At the DFT-LDA level, the (001) face of orthorhombic CsAgCl2 (8.3 Å film) (remark: doubtful: it includes the strain energy of another functional's geometry) shows a surface energy per unit area of 0.25 J/m^2.
At the GGA-PBEsol level, the (101) face of Ti4GeSi (P4/mcc) (3.9 Å film) shows a surface energy per unit area of 2.17 J/m^2.